First-principles data

Formula; System; Functional; Remark; Binding energy of the Ir 4f7/2 photoemission line (zero at the Fermi level, calibrated using one measured line) [eV]; Ir 4f7/2 CLS relative to the substrate component [eV]
bare Ir(111) surface; "surface Ir atom (bonded to 9 Ir, and to C of the adsorbate; 0.1 Å above the adsorbate-free surface's top heavy atom) beside the adsorbed product of the step Ru(EtCp)2 → Ru(EtCp)* + EtCp*, adsorption density 0.98 nm⁻²"; PBEsol ΔSCF on r²SCAN+rVV10 geometries; "its lab check passed, but had no case like this; the product may have lower forms"; 60.50; -0.31